Calculated properties

the reaction cyclo[CH2CH2CH2CHCH]* → cyclo[CH2CH2CHCHCH]* + H* on Si-terminated TiSi(210) (axes b < c < a) | optB88-vdW//rev-vdW-DF2 (remark: the same calculation in rev-vdW-DF2 missed its lab check) | intrinsic activation energy of the surface step, from the adsorbed reactant: 0.84 eV | apparent activation energy relative to the gas-phase reactant: -0.06 eV